Calculated properties

- H-covered Si(001)-2×1, with one Ge atom just under the site, reaction SiH4(g) + H* → SiH3* + H2(g) (exchange with a surface group; the molecule's Si atom gives one of its own H atoms to the leaving group, and takes the surface's) at a surface Si atom, 2.36 nm² cell: ωB97M-V//r2SCAN+rVV10 with a CCSD(T) cluster correction (remark: not checked against measurements) adsorption energy before reaction, E(adsorbed) − E(separated) -0.27 eV, reaction energy from separated reactants to separated products -0.14 eV, energy of reaction from isolated reactants to adsorbed products, before any product desorbs -0.18 eV, desorption energy of the gas-phase product 0.04 eV
- reaction Ti(N(CH3)2)4* → Ti(CH3NCH2)(N(CH3)2)3* + H* on Al-terminated γ-TiAl(110): harmonic transition-state theory on rev-vdW-DF2 (remark: this method missed its lab check on barriers; DFT didn't follow the whole path) log10 of the forward rate constant in s⁻¹ at 200 °C 2.2, log10 of the forward rate constant in s⁻¹ at 300 °C 4.1, log10 of the forward rate constant in s⁻¹ at 400 °C 5.5, log10 of the reverse rate constant in s⁻¹ at 300 °C, per site at unit coverages 1.1, log10 of the reaction probability per incident gas molecule at 300 °C -5.3
- β-Si3N4(0001) with 6.0 NH2 and 6.0 NH per nm², reaction N-H* + SiH2I2 → N-SiHI2* + H2 (first ligand exchange), 1.50 nm² cell: RPBE//r2SCAN+rVV10 (remark: r2SCAN+rVV10 missed its lab check on barriers) forward barrier from the adsorbed state 1.43 eV, ETS relative to the separated reactants 1.71 eV, ΔE‡_rev (adsorbed products → TS) 1.93 eV, overall barrier Eb (biggest climb from any state to a downstream state, up to and including desorption) 1.71 eV
- GaAs (gallium arsenide), boron atom occupying an arsenic lattice site (B_{As}), charge 0, atom: Ga with 1 B at 2.09 Å and 3 As at 2.49 to 2.51 Å, 2.1 Å from the defect: r2SCAN ΔSCF (remark: such values missed their lab check, which had only other elements; one k-point can split like atoms by about 0.3 eV) Ga 2p core-electron binding energy shift (ΔCEBE) relative to the pristine lattice -0.41 eV, initial-state contribution to the Ga 2p core-level shift relative to the perfect crystal -0.39 eV, final-state relaxation contribution to the Ga 2p BE shift from the perfect-lattice value -0.02 eV
- Pd₅InAs (P4/mmm), r2SCAN-relaxed structure: PBEsol + Boltzmann transport with a constant mean free path (remark: the same calculation in r2SCAN missed its lab check; a component's sign depends on the scattering that is assumed) ordinary Hall coefficient for B ∥ a and ωcτ ≪ 1 at 295 K (RH < 0 for electrons) -3.77 ×10⁻¹⁰ m³/C, low-field ordinary Hall coeff. (295 K, B ∥ c, n-type negative) 5.31 ×10⁻¹⁰ m³/C, orientationally averaged weak-field ordinary Hall coefficient at 295 K -0.740 ×10⁻¹⁰ m³/C
- single F dopant replacing a host atom 0.7 Å under the Ru(10-10) surface, F moves off-site on relaxation: rev-vdW-DF2 (remark: this method missed its lab check on pure metals; metastable, as the impurity lies lower away from the site) energy to replace one ruthenium atom with fluorine, referred to gaseous HF less half a molecule of H₂ and to solid ruthenium 1.07 eV, seg. energy (ref. like site at depth 4.6 Å, negative favors this site) -3.34 eV
- β-gallium oxide (C2/m), chromium atom occupying a gallium lattice site (Cr_{Ga}), charge +1, spin 1, on the Ga site with 6 O at a mean 2.00 Å, about Cs symmetry, nucleus: Ga with 4 O at 1.82 to 1.89 Å, 3.32 Å from the atom with the most spin, mean of 2 alike: DD-PBE0 on HSE06 geometries (remark: the isotropic part lacks core polarization) Fermi contact term for ⁶⁹Ga 15.6 MHz, ⁶⁹Ga anisotropic hyperfine parameter b (A∥ = a + 2b) 1.24 MHz
- gallium zinc oxide (amorphous, 5 Ga per 1 Zn), O atom (neighbours Ga at 1.84 Å (which has 4 O), Ga at 1.91 Å (4 O), Zn at 2.15 Å (4 O); 1.6 Å from the defect) at an O vacancy (charge +1; the missing O was bonded to 3 Ga; nearest metals Ga at 1.6 Å, Ga at 2.0 Å, Ga at 2.1 Å, Zn at 3.1 Å and Ga at 3.1 Å): r²SCAN (remark: a learned potential made the glass; this form is never the stable one in HSE06) s-projected atomic spin population (PAW sphere) 0.006 electrons, atomic p spin population (PAW sphere) 0.047 electrons
- α-cristobalite SiO₂ (101) with silanol number αOH = 4.9 nm⁻² (single silanols), O atom (in Cl3H2HfO3Si; bonded to H and Si; accepting an H bond from O, donating an H bond to O; one of 2 alike) of the adsorbed product of the step Si-O-H* + HfCl4 → Si-O-HfCl3* + HCl (earlier: SiCl4 binds at O-H and loses Cl as HCl, then H2O replaces the grafted group's Cl with OH, releasing HCl (three times)), at a coverage of 0.61/nm²: r2SCAN ΔSCF on r2SCAN+rVV10 geometries (remark: its lab check passed, but had no case like this; the product may have lower forms) O 1s core-level binding energy (CLBE, from the surface's pre-adsorption vacuum level, aligned to one measured peak) 537.95 eV, O 1s binding energy shift relative to the substrate peak -0.03 eV, initial-state part of BE(O 1s) − BE(substrate O 1s) -0.35 eV, final-state (screening) contribution to the O 1s binding energy shift from the substrate line 0.32 eV
- H⁻ + ZrH₃⁺ ion-pair channel of gas-phase ZrH₄ under electron impact: r2SCAN-D4//ωB97X-D3(BJ) (remark: not checked against measurements) Eth (thermochemical, 0 K) 9.81 eV
- anatase TiO2, (001) film strained 50% of the way to the lattice of SrRuO3, space group I41/amd, the ideal anatase cell's axes a ≤ b, single domain at 0 K and fixed strain: LDA (remark: the same calculation in r2SCAN+rVV10 missed its lab check) large-signal εr (E ⊥ film plane, ±1 MV/cm) 26.7, out-of-plane polarization change ΔP⊥ under an applied field of 1 MV/cm 2.27 μC/cm², volumetric energy storage density (ESD) at 1 MV/cm applied across the film thickness 1.13 J/cm³
- a stack of α-In2Se3-type In2S3 (fourfold side down), α-In2Se3-type In2S3 (fourfold side down) and α-In2Se3-type In2S3 (fourfold side up) (bottom to top) in AbBcA BaAcB AcBbA stacking, sites lettered from the bottom, anions in capitals: LDA (remark: not checked against measurements; rough, as the gap is nearly or fully closed; the LDA lacks long-range dispersion) binding energy per interface between layers 10.30 meV Å⁻²